Simulation summary

Task: estimate the r2SCAN shifted to the HSE06 gap result for PtTiO₄ [I4₁md].
Answer: n∞ 2.64, electronic part of the relative permittivity (εel) 6.97, real refractive index (589 nm) 2.82, optical birefringence (λ → ∞) 0.185, birefringence Δn at 589 nm 0.212 and direct-transition absorption onset at α = 1 × 10⁴ cm⁻¹ 2.85 eV

Q: What does DFT-r2SCAN give for SrSiN₂ [Pna2₁]?
A: The conduction-band effective mass along b is 1.9 m₀, the me*[001] is 3.7 m₀ and the electron effective mass me* along the a direction is 4.7 m₀.

Task: estimate the DFT-r2SCAN result for Pd₂Au₈Sn [C2/m].
Answer: small-sphere absorption in water over the 400–700 nm range 23 μm²/μm³ and small-sphere absorption in water over the 700–1350 nm range 4.1 μm²/μm³

Q: What does DFT-r2SCAN give for Ta₆Mo₅Ni [Immm]?
A: The formation energy per atom is -0.2 eV atom⁻¹.